DFT results

Rh(C$_{2}$H$_{4}$)$_{2}$(acac) on Rh(111), acac: acetylacetonate / rev-vdW-DF2 (remark: this method missed its lab check on binding energies) / harmonic-oscillator adsorption free energy at 10 Pa, 200 °C -0.93 eV / harmonic-oscillator adsorption free energy at 10 Pa, 300 °C -0.60 eV / harmonic-oscillator adsorption free energy at 10 Pa, 400 °C -0.28 eV
CH$_{3}$CCH(ads) on hex. MoSi$_{2}$(10-11) (Si-term.) / RPBE//rev-vdW-DF2 (remark: the same calculation in rev-vdW-DF2 missed its lab check on binding energies) / harmonic-oscillator adsorption free energy at 10 Pa, 200 °C -0.32 eV / harmonic-oscillator adsorption free energy at 10 Pa, 300 °C -0.04 eV / harmonic-oscillator adsorption free energy at 10 Pa, 400 °C 0.24 eV
Cu(111) with adsorbed SiH$_{3}$OC(CF$_{3}$)(CHC(CF$_{3}$)(O)) / rev-vdW-DF2 (remark: this method missed its lab check on binding energies) / harmonic-oscillator adsorption free energy at 10 Pa, 200 °C 0.64 eV / harmonic-oscillator adsorption free energy at 10 Pa, 300 °C 0.94 eV / harmonic-oscillator adsorption free energy at 10 Pa, 400 °C 1.23 eV
SiCl3OC(CH3)(CHC(CH3)(O)) adsorbed on Ni/Si-terminated NiSi(111) / r2SCAN+rVV10//rev-vdW-DF2 (remark: the same calculation in rev-vdW-DF2 missed its lab check on binding energies; a lower, chelated state may have been missed) / harmonic-oscillator adsorption free energy at 10 Pa, 200 °C -0.84 eV / harmonic-oscillator adsorption free energy at 10 Pa, 300 °C -0.53 eV / harmonic-oscillator adsorption free energy at 10 Pa, 400 °C -0.22 eV
Al(N(CH3)2)2(acac) adsorbed on Al-terminated θ-CuAl2(001), acac: acetylacetonate / rev-vdW-DF2 (remark: this method missed its lab check on binding energies) / harmonic-oscillator adsorption free energy at 10 Pa, 200 °C -1.04 eV / harmonic-oscillator adsorption free energy at 10 Pa, 300 °C -0.69 eV / harmonic-oscillator adsorption free energy at 10 Pa, 400 °C -0.35 eV
Al(N(CH3)2)2I adsorbed on Al/Sc-terminated Al3Sc(111) / r2SCAN+rVV10//rev-vdW-DF2 (remark: the same calculation in rev-vdW-DF2 missed its lab check on binding energies; some starts fell apart, so it may be short-lived) / harmonic-oscillator adsorption free energy at 10 Pa, 200 °C -0.71 eV / harmonic-oscillator adsorption free energy at 10 Pa, 300 °C -0.39 eV / harmonic-oscillator adsorption free energy at 10 Pa, 400 °C -0.07 eV
CH3CCH adsorbed on Al/Ir-terminated IrAl(110) / optB88-vdW//rev-vdW-DF2 (remark: the same calculation in rev-vdW-DF2 missed its lab check on binding energies) / harmonic-oscillator adsorption free energy at 10 Pa, 200 °C -1.21 eV / harmonic-oscillator adsorption free energy at 10 Pa, 300 °C -0.93 eV / harmonic-oscillator adsorption free energy at 10 Pa, 400 °C -0.67 eV
Ru(10-15)-adsorbed BH$_{2}$N(C(CH$_{3}$)(NCH$_{3}$))(CH$_{3}$) / optB88-vdW//rev-vdW-DF2 (remark: the same calculation in rev-vdW-DF2 missed its lab check on binding energies) / harmonic-oscillator adsorption free energy at 10 Pa, 200 °C -1.92 eV / harmonic-oscillator adsorption free energy at 10 Pa, 300 °C -1.59 eV / harmonic-oscillator adsorption free energy at 10 Pa, 400 °C -1.27 eV
AlBr2Cl adsorbed on Al-terminated Al3Ti(110) / optB88-vdW//rev-vdW-DF2 (remark: the same calculation in rev-vdW-DF2 missed its lab check on binding energies) / harmonic-oscillator adsorption free energy at 10 Pa, 200 °C -0.81 eV / harmonic-oscillator adsorption free energy at 10 Pa, 300 °C -0.55 eV / harmonic-oscillator adsorption free energy at 10 Pa, 400 °C -0.29 eV
Ir(111) with adsorbed cyclo-C(CH$_{2}$)CHCHCHCH / r2SCAN+rVV10//rev-vdW-DF2 (remark: the same calculation in rev-vdW-DF2 missed its lab check on binding energies) / harmonic-oscillator adsorption free energy at 10 Pa, 200 °C -2.82 eV / harmonic-oscillator adsorption free energy at 10 Pa, 300 °C -2.52 eV / harmonic-oscillator adsorption free energy at 10 Pa, 400 °C -2.22 eV
C$_{2}$H$_{4}$ adsorbed on the (111) facet of CoSi$_{2}$ with Si as the terminating layer / rev-vdW-DF2 (remark: this method missed its lab check on binding energies) / harmonic-oscillator adsorption free energy at 10 Pa, 200 °C 0.49 eV / harmonic-oscillator adsorption free energy at 10 Pa, 300 °C 0.74 eV / harmonic-oscillator adsorption free energy at 10 Pa, 400 °C 1.00 eV
SiHF3 adsorbed on Si-terminated NbSi2(10-12) / r2SCAN+rVV10//rev-vdW-DF2 (remark: the same calculation in rev-vdW-DF2 missed its lab check on binding energies; some starts fell apart, so it may be short-lived) / harmonic-oscillator adsorption free energy at 10 Pa, 200 °C 0.84 eV / harmonic-oscillator adsorption free energy at 10 Pa, 300 °C 1.05 eV / harmonic-oscillator adsorption free energy at 10 Pa, 400 °C 1.26 eV
PH3 adsorbed on Al/Ni-terminated NiAl(110) / rev-vdW-DF2 (remark: this method missed its lab check on binding energies) / harmonic-oscillator adsorption free energy at 10 Pa, 200 °C 0.23 eV / harmonic-oscillator adsorption free energy at 10 Pa, 300 °C 0.45 eV / harmonic-oscillator adsorption free energy at 10 Pa, 400 °C 0.67 eV
CH$_{3}$CH$_{2}$NHCH$_{3}$* on the Ni-terminated δ-Ni$_{2}$Si(100) surface (axes b < a < c) / optB88-vdW//rev-vdW-DF2 (remark: the same calculation in rev-vdW-DF2 missed its lab check on binding energies) / harmonic-oscillator adsorption free energy at 10 Pa, 200 °C -0.28 eV / harmonic-oscillator adsorption free energy at 10 Pa, 300 °C -0.02 eV / harmonic-oscillator adsorption free energy at 10 Pa, 400 °C 0.24 eV
CH$_{3}$Cl adsorbate on (021)-oriented C49 TiSi$_{2}$ terminated by its Si plane (lattice constants a < c < b) / rev-vdW-DF2 (remark: this method missed its lab check on binding energies) / harmonic-oscillator adsorption free energy at 10 Pa, 200 °C 0.72 eV / harmonic-oscillator adsorption free energy at 10 Pa, 300 °C 0.91 eV / harmonic-oscillator adsorption free energy at 10 Pa, 400 °C 1.10 eV
BCl3 adsorbed on W(110) / optB88-vdW//rev-vdW-DF2 (remark: the same calculation in rev-vdW-DF2 missed its lab check on binding energies) / harmonic-oscillator adsorption free energy at 10 Pa, 200 °C -0.75 eV / harmonic-oscillator adsorption free energy at 10 Pa, 300 °C -0.49 eV / harmonic-oscillator adsorption free energy at 10 Pa, 400 °C -0.24 eV